a-InGaZnO$_4$, O atom (bonded to 2 In and 2 Zn; 3.29 Å from the defect) at interstitial H (charge +1; as a hydroxyl; nearest metals Zn at 2.3 Å, Zn at 2.6 Å, Zn at 2.6 Å, Zn at 2.7 Å and Ga at 2.8 Å) | LAK on r²SCAN geometries (remark: such values missed their lab check; a learned potential made the glass) | ¹⁷O quadrupole coupling C_Q (eQV_zz/h): -3.01 MHz